Simulation summary

PBEsol predicts that Fe12SnPbBi2 (P-6m2) has a formation energy per atom of 0.23 eV/atom.
PET-OMat-S (machine-learned potential) gives NbBSi2 (R3m) (remark: doubtful: it relaxed to a cell whose proportions differ from the given one's by over 8%) a formation energy per atom of 0.11 eV/atom.
vdW-DF-cx predicts that W substituting for Nb in ZrNbC2 (R-3m) (1 in 7) (remark: doubtful: it includes the strain energy of another functional's geometry) has an energy of substitution of 1.29 eV.
PBE predicts that a neutral Sb vacancy (site 1 of 5) in Ga2Al3Sb5 (R3m) (30-atom cell, from the pure elements) (remark: doubtful) has an E_f of 2.60 eV.
PBEsol gives a neutral Hf vacancy (site 2 of 2) in Hf2GeSiO8 (I-4) (24-atom cell) a mean outward NN displacement Δr around the defect of 0.196 Å and a maximum host-atom displacement of 0.558 Å.
PBE+D4 gives a sheet of SiP a valence band maximum below the vacuum level of 5.76 eV.
r2SCAN+D3(BJ) predicts that the (100) surface of ordered ZnS0.6Se0.4 (C2) (17.3 Å thick film) (remark: doubtful: it includes the strain energy of another functional's geometry) has an E_surf of 1.09 J m⁻².
Measurements on PbS (Fm-3m) find an electron affinity of 4.6 eV (300 K). PBEsol predicts that the (001) surface of rock-salt PbS (Fm-3m) (11.7 Å film) has an electron affinity (EA) of 3.31 eV.